| crystal | space group | system | functional | remark | maximum effective mass of holes over all directions with the HSE06 hybrid functional [mₑ] |
|---|---|---|---|---|---|
| Ba2Sr4PbFe4O10Br6 | P-4m2 | carriers: holes | HSE | or more, without spin-orbit coupling | 50 |
| Cs4AgPO4 | No. 14 | carriers: holes | HSE | or more | 50 |
| ThHf3Zr4TeS23 | No. 6 | carriers: holes | HSE | or more | 50 |
| Be2(NH3)B2N2F4 | P3 | - | HSE | or more | 50 |
| Sr6PbFe4O10Cl6 | No. 115 | carriers: holes | HSE | or more, without spin-orbit coupling | 50 |
| Si4BC4P | R3m | - | HSE | or more | 50 |
| AlSi3C3N | No. 160 | - | HSE | or more | 50 |